DFT results

When Mg substituting for Ag (Mg(Ag)) (site 3 of 3) in dyscrasite (Ag3Sb) (space group Pmm2) (sublattice concentration 1/24) is calculated with LDA, the mean distance from the doped site to its 12 nearest neighbours is 2.976 Å and the change in volume per atom is 0.419 %.

We ran PBE on Al substituting for Pb (Al(Pb)) (next to 10 Pb and 2 Sb) in triclinic Pb4Sb (space group P-1) (sublattice concentration 1/28) (remark: doubtful: the cells may differ in a second way, such as a distortion that only some of them made, so their differences needn't come from the stated change) and found that its mean distance from the doped site to its 12 nearest neighbours is 3.444 Å.

We ran PBEsol on Ca substituting for Rb (Ca(Rb)) in cubic CsI6PtRb (space group F-43m) (sublattice concentration 1/4) (remark: doubtful: the cells may differ in a second way, such as a distortion that only some of them made, so their differences needn't come from the stated change) and found that its mean distance from the doped site to its 12 nearest neighbours is 3.758 Å.